Simulation summary

| formula | space group | system | theory | remark | result |
|---|---|---|---|---|---|
| free-standing 2H-MoSe₂ monolayer containing Hf_Mo beside V_Se | - | - | dielectric-dependent range-separated hybrid r2SCAN | such values missed their lab check | ε(+/0) − E_v 0.18 eV; E_c − ε(+/0) 2.26 eV; (+1/0) transition level referenced to vacuum -5.81 eV; ε(0/-) − E_v 1.01 eV; E_c − ε(0/-) 1.43 eV; (0/-1) transition level referenced to vacuum -4.98 eV |
| wurtzite BeO | P63mc | B on Be's site, in its lowest form at each charge | DD-r2SCAN | not checked against measurements | ε(+/-) − E_v 8.82 eV; pressure coefficient of the (+1/-1) charge transition level with respect to the valence band edge 24 meV/GPa; linear pressure coefficient of E_CBM − ε(+1/-1) 27 meV/GPa |
| baddeleyite (zirconium oxide) | - | Ru-for-Zr substitution | DD-RSH-CAM | not converged with the cell's size; less sure for a partly filled d or f shell | ε(3+/+) − E_v 0.82 eV; E_c − ε(3+/+) 5.47 eV |
| O interstitial defect in amorphous InGaZnO₄, cooling rate = 3 K/ps | - | site of a peroxide dumbbell at defect charge 0, one O lying 1.92 Å from Ga and 2.22 Å from In, its partner 1.94 Å from Ga and 2.14 Å from In | DFT-HSE06 | a learned potential made the glass; not checked against measurements, and a related check on crystals missed; one site in one model | ε(0/2-) − E_v 1.94 eV |
| hafnium orthosilicate | I4₁/amd | O monovacancy, overall spin moment 0 μB when the defect charge is -2, 1 μB when it is -3 | DD-r2SCAN | the spin is unsure; a lower electronic state was found | ε(2-/3-) − E_v 7.51 eV; E_c − ε(2-/3-) 1.08 eV |
| an extra Cu atom in amorphous SiOₓ with x = 1.75 | - | mean over cells' lowest sites | HSE06 on r2SCAN geometries | not checked against measurements; the glass is a bond-switching model; charge or spin leaves the guest in some cells; an electronic state is unsure; inside a band | ε(2+/+) − E_v -0.47 eV |
| diamond-cubic germanium | Fd3̄m | N-vacancy complex, overall spin moment 0 μB when the defect charge is -1, 1 μB when it is -2 | DD-r2SCAN | the spin is unsure; depends on the cell's size | ε(-/2-) − E_v 0.37 eV; E_c − ε(-/2-) 0.34 eV |
| zinc orthostannate | P4₁22 | Y-for-Zn substitution, at the 4c position, 4 × O at ⟨d⟩ = 1.99 Å | r2SCAN with HSE06 band edges + a hydrogenic model with r2SCAN's band mass | the host's gap may be too narrow; this method missed its lab check | ε(+/0) − E_v 3.24 eV; E_c − ε(+/0) 0.03 eV |